DFT results

BaAu2InSn (I-4m2)
functional: HSE06
electronic density of states near the Fermi level (within about 0.2 eV): 0.385 states/eV per atom

MnFe₇ (I4/mmm), (100) surface, 3.9 Å thick
functional: PBEsol
remark: doubtful
average distance from each atom to its closest neighbor: 2.356 Å
film thickness (nucleus to nucleus): 2.246 Å
shortest interatomic distance: 2.332 Å

Cs4RuO4 (I4/m), (100) surface, 8.5 Å film
functional: PBEsol
remark: not the ground state
ionization potential: 1.53 eV

PtNi8 (I4/mmm), (110) surface, 10.6 Å film
functional: PBEsol
electron work function: 5.05 eV

Ta₂Ni₃ (P4/nmm), (100) surface, 7.8 Å thick
functional: HSE06
remark: doubtful: it includes the strain energy of another functional's geometry
specific surface energy: 3.16 J m⁻²

OsAl₂B₂ (P4/mbm)
functional: r²SCAN
density ρ: 8.496 g/cm³
average distance from each atom to its closest neighbor: 2.080 Å
unit-cell edge length a: 5.732 Å
c-axis length: 3.162 Å
Os–neighbour distance averaged over the 4 closest atoms: 2.339 Å

Y₂LuAlO₆ (R3̄), neutral Y-site vacancy, 30-atom simulation cell, with respect to the elemental phases
functional: SevenNet-l3i5 (machine-learned potential)
energy of formation: 11.29 eV

NaLa2C3O9F (P-6m2), B substituting for C (site 1 of 2), 1 in 9
functional: HSE06
theoretical maximum gap around the Fermi energy: 4.864 eV
theoretical HOMO-LUMO gap: 1.352 eV
net spin magnetic moment per cell: 1 μB
largest atomic spin magnetic moment: 0.246 μB

CaYZn₄ (Immm), neutral Y-site vacancy, 24-atom simulation cell, with respect to the elemental phases
functional: HSE06
remark: doubtful: it includes the strain energy of another functional's geometry
energy of formation: 3.07 eV

CaMg₂P₂O₈ (P3̄)
functional: MACE-MPA-0 (machine-learned potential)
C44: 26.49 GPa
Hill-averaged Poisson ratio: 0.326
polycrystalline longitudinal elastic wave velocity vl: 6.835 km s⁻¹
shear sound speed (polycrystalline): 3.475 km s⁻¹
elastic Debye temperature θD: 482.9 K

r-TiAl₂, Mn atom occupying an Al lattice site (next to 6 Al and 6 Ti), 6.25% Mn doping
functional: r²SCAN
electronic density of states near the Fermi level (within about 0.4 eV): 0.463 states/eV per atom
near-EF spin polarization: -5.05 %
net spin magnetic moment per cell: 2.59 μB
largest atomic spin magnetic moment: 3.265 μB

CaSnO3 (R-3), Re substituting for Sn, 1 in 8
functional: r²SCAN
net spin magnetic moment per cell: 3 μB

HfPdSi₂ (Pmc2₁)
functional: r²SCAN
E_f: -0.44 eV per atom

tantalum monoarsenide (P6₃/mmc), (101̄0) surface, 14.4 Å thick
functional: PBEsol
specific surface energy: 1.77 J m⁻²

Zn2InSb2 (P-3m1), (11-20) surface, 8.6 Å film
functional: HSEsol+SOC
electronic density of states near the Fermi level (within about 0.2 eV): 0.307 states/eV per atom

TbZn3 (Pnma), (001) surface, 4.9 Å film
functional: PBEsol
electronic density of states near the Fermi level (within about 0.2 eV): 2.577 states/eV per atom
near-EF spin polarization: -64.83 %
largest atomic spin magnetic moment: 5.753 μB

Ti5PtZn2 (I4/mmm), (100) surface, 5.7 Å film
functional: r²SCAN
electronic density of states near the Fermi level (within about 0.2 eV): 1.459 states/eV per atom

Pt2SSe3, Sb substituting for Se (site 5 of 6) in a sheet, 8.33% Sb
functional: r²SCAN
remark: doubtful
electron work function: 5.99 eV

Ti₅Sb (Cmmm), (010) surface, 6.5 Å thick
functional: HSE06
electron work function: 4.36 eV

ScU₃Co₆Ge₂ (P3m1)
functional: SevenNet-0 (machine-learned potential)
Hill-averaged shear modulus GH: 23.51 GPa
Hill-averaged Young's modulus: 66.63 GPa
maximum phonon frequency at Γ (simulation cell): 288.4 cm⁻¹
ΔE_mix vs. P63/mmc U₂Co₃Ge and P63/mmc Sc₂Co₃Ge: 12.77 meV atom⁻¹
Hill-averaged Poisson ratio: 0.417
polycrystalline longitudinal elastic wave velocity vl: 3.738 km s⁻¹

ZrTi₂Nb₆ (C2/m), (100) surface, 9.6 Å thick
functional: r2SCAN+SOC
specific surface energy: 2.49 J m⁻²

Na₂Li₂HfO₄ (C2/m), (001) surface, 12.2 Å thick
functional: BEEF-vdW
E_vac − E_CBM: 1.81 eV

ZrTiPdIn (P4mm), neutral Zr-on-In antisite, 32-atom cell
functional: HSE06
electronic density of states near the Fermi level (within about 0.4 eV): 0.806 states/eV per atom

CaMg₂AsP (Cmmm)
functional: HSE06
theoretical electronic band gap: 0.83 eV